Task: estimate the r2SCAN+rVV10 result for a free-standing (010) slab of polar orthorhombic (Pca21) ZrO2 with 6 cation layers (polar axis: c, adsorbed NH3: 2 per face, cell area: 27 Å²) (remark: not checked against measurements).
Answer: cation layer 1–2 spacing (surface layer = 1, avg. of both sides) 2.338 Å, cation layer 2–3 spacing (surface layer = 1, avg. of both sides) 2.710 Å and cation layer 3–4 spacing (surface layer = 1, avg. of both sides) 2.354 Å

Q: What does r2SCAN+rVV10 give for an unsupported (110) thin film of fluorite-structured CeO2 (Fm-3m) with 8 cation layers (no adsorbates) (remark: not checked against measurements)?
A: The cation layer 1–2 spacing (surface layer = 1, avg. of both sides) is 1.659 Å, the cation layer 2–3 spacing (surface layer = 1, avg. of both sides) is 2.051 Å, the cation layer 3–4 spacing (surface layer = 1, avg. of both sides) is 1.856 Å and the cation layer 4–5 spacing (surface layer = 1, avg. of both sides) is 1.966 Å.

Task: estimate the r2SCAN+rVV10 result for a free-standing (101) slab of polar orthorhombic (Pca21) Hf0.5Zr0.5O2 with 8 cation layers (polar axis c, Hf and Zr in alternate planes, in-plane lattice relaxed, with areas as cut, with 1 × (OH⁻ added on the positive face and H⁺ added on the negative face) per 37 Å² cell) (remark: not checked against measurements).
Answer: cation layer 1–2 spacing (numbering from the +P face) 1.654 Å, cation layer 2–3 spacing (numbering from the +P face) 1.844 Å, cation layer 3–4 spacing (numbering from the +P face) 1.822 Å, cation layer 4–5 spacing (numbering from the +P face) 1.850 Å, cation layer 5–6 spacing (numbering from the +P face) 1.795 Å and cation layer 6–7 spacing (numbering from the +P face) 1.929 Å

Task: estimate the r2SCAN+rVV10 result for a free-standing (10-10) film of 6 cation layers cut from wurtzite (P63mc) ZnO (2×1 cell, with 1 × (O replaced by 2 F) on each face per 34 Å² cell) (remark: not checked against measurements).
Answer: cation layer 1–2 spacing (surface layer = 1, avg. of both sides) 2.809 Å, cation layer 2–3 spacing (surface layer = 1, avg. of both sides) 2.794 Å and cation layer 3–4 spacing (surface layer = 1, avg. of both sides) 2.798 Å

Task: estimate the r2SCAN+rVV10 result for a free-standing (110) film of 6 cation layers cut from tetragonal (P42/nmc) HfO2 (indexed on a 3.6 × 3.6 × 5.2 Å cell, with 1 × (O replaced by 2 Cl) on each face per 26 Å² cell) (remark: not checked against measurements; the film left that phase as it relaxed, and what it became depends on the search).
Answer: cation layer 1–2 spacing (surface layer = 1, avg. of both sides) 2.664 Å, cation layer 2–3 spacing (surface layer = 1, avg. of both sides) 2.635 Å and cation layer 3–4 spacing (surface layer = 1, avg. of both sides) 2.633 Å

Q: What does r2SCAN+rVV10 give for a free-standing (100) film of 3 cation layers cut from anatase (I41/amd) TiO2 (bare) (remark: not checked against measurements; it may have no barrier to the lower form; only metastable)?
A: The cation layer 1–2 spacing (surface layer = 1, avg. of both sides) is 1.813 Å.

Task: estimate the r2SCAN+rVV10 result for a substrate-free film of 10 cation layers cut parallel to (11-20) from a wurtzite-type GaN crystal (P63mc) (biaxially strained by -2%, no adsorbates) (remark: not checked against measurements).
Answer: cation layer 1–2 spacing (surface layer = 1, avg. of both sides) 1.387 Å, cation layer 2–3 spacing (surface layer = 1, avg. of both sides) 1.675 Å, cation layer 3–4 spacing (surface layer = 1, avg. of both sides) 1.596 Å, cation layer 4–5 spacing (surface layer = 1, avg. of both sides) 1.621 Å and cation layer 5–6 spacing (surface layer = 1, avg. of both sides) 1.609 Å

Task: estimate the r2SCAN+rVV10 result for a (100)-cut slab of B1-MgO (Fm-3m) with 8 cationic layers and vacuum on both sides (biaxially strained by -2%, no adsorbates) (remark: not checked against measurements).
Answer: cation layer 1–2 spacing (surface layer = 1, avg. of both sides) 2.099 Å, cation layer 2–3 spacing (surface layer = 1, avg. of both sides) 2.123 Å, cation layer 3–4 spacing (surface layer = 1, avg. of both sides) 2.116 Å and cation layer 4–5 spacing (surface layer = 1, avg. of both sides) 2.119 Å